Computed values

NaAg2ZnF6 [P21/c] / r²SCAN / transport spin polarization: -100 %
CsRbAgP [P21/m] / r2SCAN+rVV10 / convex hull distance ΔE_hull: 2 meV per atom / atomisation energy per atom: 2.50 eV atom⁻¹ / density ρ: 4.62 g cm⁻³
La2CoAgGa [P21/m] / r²SCAN / 4d-projected electron count per Ag site in the occupied bands: 9.7 / normalized first moment of the occupied Ag 4d projected density of states about EF: -5.08 eV / 4s-projected electron count per Ga site in the occupied bands: 1.3 / normalized first moment of the occupied Ga 4s projected density of states about EF: -6.24 eV / 4p-projected electron count per Ga site in the occupied bands: 2.3 / normalized first moment of the occupied Ga 4p projected density of states about EF: -1.91 eV
Mg2TeS [R3m] / r2SCAN+SOC / r2SCAN gap with SOC: 1.84 eV
Ba4YPu3O12 [P-1] / r2SCAN+U / Js: 0.10 T
Pd5Au [Cmmm] / r²SCAN / net magnetic moment μ: 0.21 Bohr magnetons per atom
MnSO4 (manganous sulfate) [Pmn21] / r2SCAN+U / effective hole mass parallel to a: 3.1 m0 / hole eff. mass (b direction): 15 m0 / mh* along c: 18 m0
ScZr3Fe8 [R3m] / r²SCAN / ρλ product along the least favorable axis: 17.4 ×10⁻¹⁶ Ω m² / transport spin polarization: 17 %
La4Ni2Pd5 [P2/m] / r²SCAN / nearest-neighbour spacing d(Ni–Ni): 2.32 angstrom / dNN(Ni–Pd): 2.61 angstrom / nearest-neighbour spacing d(Pd–Pd): 2.79 angstrom / dNN(La–Pd): 2.93 angstrom
CdAlCl4 [P-1] / HSE / computed smallest valence-to-conduction band separation at the same k-point: 4.14 eV / computed band gap in the presence of spin-orbit coupling: 3.85 eV
BaAg2Ga5 [Immm] / r²SCAN / Im ε_inter at ħω = 0.5 eV: 77 / Im ε_inter at ħω = 0.75 eV: 52 / Im ε_inter at ħω = 1 eV: 44 / Im ε_inter at ħω = 1.25 eV: 45 / Im ε_inter at ħω = 1.5 eV: 31 / Im ε_inter at ħω = 2 eV: 23
CuPuBr6 [C2/m] / r2SCAN+rVV10 / computed smallest valence-to-conduction band separation at the same k-point: 0.68 eV / computed band gap in the presence of spin-orbit coupling: 0.56 eV
YPd2Sb [Fm-3m] / r²SCAN / 5p-projected electron count per Sb site in the occupied bands: 3.6 / normalized first moment of the occupied Sb 5p projected density of states about EF: -3.81 eV
SrCu5In2 [Immm] / r²SCAN / 3d-projected electron count per Cu site in the occupied bands: 9.8 / normalized first moment of the occupied Cu 3d projected density of states about EF: -2.98 eV / 5s-projected electron count per In site in the occupied bands: 1.5 / normalized first moment of the occupied In 5s projected density of states about EF: -5.42 eV / 5p-projected electron count per In site in the occupied bands: 2.5 / normalized first moment of the occupied In 5p projected density of states about EF: -2.57 eV
SrZn2Bi2 [I4/mmm] / r2SCAN+rVV10 / density of electronic states at εF: 0.24 per eV per atom
Au7Al3 [P63mc] / r²SCAN / real part of the dielectric constant at a wavelength of 633 nm: -12 / imaginary part of the dielectric constant at a wavelength of 633 nm: 20